| Formula | Space group | Method | Highest polar longitudinal frequency [cm-1] |
|---|---|---|---|
| trigonal TiSrTeO₆ | #149 | DFT-r2SCAN | 736 |